DFT results

compound, symmetry, system, theory, remark, result
ruthenium aluminide, "Pm-3m, #221", "Zr substituting for Al at the (112) antiphase boundary, R = 1/2[11-1], after in-plane sliding away from the ideal structure", r2SCAN, -, zirconium Bader net charge at the nearest site to the fault plane 1.40 e; shortest interatomic distance from Zr at the site adjacent to the fault plane (closest site) 2.591 Å; QTAIM charge of Zr at a site remote from the fault 1.59 e; Zr nearest-neighbour distance far from the fault plane 2.654 Å; ΔV_rel at a site remote from the fault plane 8.7 Å^3
low-density non-crystalline InGaZnO4 (mass density 4.75 g/cm³), -, "Zn atom (with a share of the trapped electrons; neighbours O at 1.96 and 1.97 Å; nearest metal Ga at 2.40 Å; 4.02 Å from the defect) at an O vacancy holding one H (charge -1; as H on metal; the missing O was bonded to 1 Ga and 3 Zn; nearest metals Ga at 1.7 Å, Zn at 1.8 Å, Zn at 2.1 Å, Ga at 3.7 Å and In at 3.7 Å)", r2SCAN, "not checked against measurements; a learned potential made the glass; it may ionize in a larger cell; metals trap two of the electrons, and in HSE06 such forms are almost never as stable as charge +1; without the cell's charged background, about 0.2 eV higher per unit of positive charge; with the core hole its sign may differ", initial-state Zn 1s core-level shift (CLS) from the mean Zn binding energy in the defect-free film 0.34 eV; defect-induced initial-state shift in the Zn 1s binding energy of the same atom -0.22 eV
"hexafluorobutadiene adsorbed on bare Si(100), with buckled dimers (p(2×2))", -, "intact molecule, surface coverage 0.85 nm^-2", r2SCAN+rVV10, -, surface deformation energy 1.47 eV; ΔE_def of the adsorbate 7.22 eV; interaction energy between the deformed adsorbate and the deformed surface -12.12 eV; nonlocal dispersion component of E_ads -0.42 eV
corundum (aluminum oxide), -, "C(i) center, charge +3, spin 1/2, about C1 symmetry, nucleus: O with 1 C at 1.38 Å and 3 Al at 1.98 to 2.17 Å, 1.38 Å from the atom with the most spin", DD-PBE0 on HSE06 geometries, "a lower, rearranged state exists", ¹⁷O isotropic hyperfine coupling constant -21.6 MHz; ¹⁷O anisotropic HFCC A_aniso (A∥ = A_iso + 2A_aniso) -12.4 MHz; ¹⁷O quadrupolar coupling constant C_Q -7.96 MHz; Voronoi atomic spin population ρ 0.060 electrons
amorphous 2:3:1 indium-gallium-zinc oxide, -, "O atom (bonded to 2 In and 1 Ga; 3.62 Å from the defect) at an O vacancy (charge +2; the missing O was bonded to 1 In, 1 Ga and 1 Zn; nearest metals In at 2.8 Å, Zn at 2.9 Å, Ga at 3.1 Å, In at 3.3 Å and Ga at 3.5 Å)", r2SCAN, such values missed their lab check; a learned potential made the glass; includes a lasting rearrangement of the glass, nuclear quadrupole coupling constant C_Q of ¹⁷O 5.16 MHz; quadrupole asymmetry parameter η 0.50
"H/Si(001)-(2×1), H-covered everywhere but the reaction site", -, "reaction SiHCl3(g) → SiHCl2* + Cl* (dissociative adsorption; SiHCl2 goes to the Sn atom and Cl to the Si atom) at the two atoms of one dimer (bare Si and bare Sn), 2.36 nm² simulation cell", HSE06-D3(BJ)//r2SCAN+rVV10, not checked against measurements, "adsorption energy before reaction, E(adsorbed) − E(separated) -0.55 eV; reaction energy with the separated reactants as the zero of energy, to the product -2.07 eV"
β-Si3N4 (0001) with surface densities of 6.0 nm⁻² for NH2 and 6.0 nm⁻² for NH, -, "C atom (in C7H9Ru; bonded to 2 H and 2 C) of the adsorbed product of the step N-H* + Ru(EtCp)2 → N-Ru(EtCp)* + EtCpH, adsorbed at a surface density of 0.67 × 10¹⁴ per cm²", HSE06 ΔSCF on r2SCAN+rVV10 geometries, not checked against measurements; the product may have lower forms, core-level C 1s binding-energy shift (relative to C bonded to 2 H and 2 C in gaseous Ru(EtCp)2) -1.02 eV
reactant complex of the gas-phase oxidative addition MoCp(CO)(NO) + SiH2Cl2 → MoH(SiHCl2)Cp(CO)(NO), -, spin multiplicity 1, ωB97X-D3(BJ), -, internuclear distance R(Mo–Cl) of the additional bond between the two reactant fragments 2.42 Å; order of the additional molybdenum-chlorine bond between the two reacting species from Mayer analysis 0.84; internuclear distance R(C–Si) of the additional bond between the two reactant fragments 2.57 Å; order of the additional carbon-silicon bond between the two reacting species from Mayer analysis 0.18; Hirshfeld charge of the first reactant fragment 0.37 e
the gas-phase reaction Si(OEt)4 → Si(OH)(OEt)3 + C2H4, -, -, ωB97M(2)//PBE0-D3(BJ), not checked against measurements, 298 K reaction enthalpy 58.6 kJ mol⁻¹
"tetragonal polymorph of HfO2 (P42/nmc) with 12.5% of its cations replaced by Al, one cation plane normal to the polar phase's b axis being filled before the adjacent one is started, and 3.12% of its O sites left vacant to balance the charge", -, "Hf28Al4O62 supercell, zero stress", LDA, "the same calculation in r2SCAN+rVV10 missed its lab check; the tetragonal cell is distorted, and is tetragonal only on average", mean static k value at fixed strain 34.9; lowest eigenvalue of the clamped static dielectric tensor 23.4; intermediate principal value of the clamped static dielectric tensor 34.5; largest principal static ε_r at constant strain 46.9
post-reaction complex for the gas-phase ligand metathesis WCl6 + Al(C2H5)3 → W(C2H5)Cl5 + Al(C2H5)2Cl, -, spin multiplicity 1, ωB97M-V//ωB97X-D3(BJ), not checked against measurements, enthalpy change from the free reactants at 298 K -148.5 kJ mol⁻¹
bare Cu(111), -, "ordered monolayer of the thiol C4H10S (R-SH → RS* + ½ H2, R = butyl), 5.21 molecules per nm², 2 per cell", r2SCAN+rVV10 on rev-vdW-DF2 geometries, not checked against measurements, φ (uncoated substrate) 4.95 eV
gaseous SnMeBr3, -, name: tribromo(methyl)tin, ωB97M-V//ωB97X-D3(BJ), -, contribution of bromine 4p atomic orbitals to the molecular orbital holding the excess electron in the relaxed anion 45 %; contribution of tin 5s atomic orbitals to the molecular orbital holding the excess electron in the relaxed anion 29 %; contribution of tin 5p atomic orbitals to the molecular orbital holding the excess electron in the relaxed anion 17 %; excess-electron orbital RMS radius (optimised anion) 2.5 Å
the gas-phase dissociative electron attachment e⁻ + RuF3 → RuF2 + F⁻, -, -, ωB97M-V//ωB97X-D3(BJ), not checked against measurements, minimum energy thermochemically required for the reaction at 0 K -0.14 eV
the reaction Zn(Me-amd)* → Zn* + Me-amd* on Ir(111), -, "Me-amd: N,N'-dimethylacetamidinate", r2SCAN+rVV10//rev-vdW-DF2, this method puts whole depositions too far uphill, "surface reaction energy ΔE, each adsorbate in its own cell -0.29 eV"
gas-phase dipolar dissociation e⁻ + GaH3(AsH3) → GaH3⁻ + AsH3⁺ + e⁻, -, -, B2GP-PLYP-D3(BJ)//ωB97X-D3(BJ), not checked against measurements, minimum energy thermochemically required for the reaction at 0 K 9.85 eV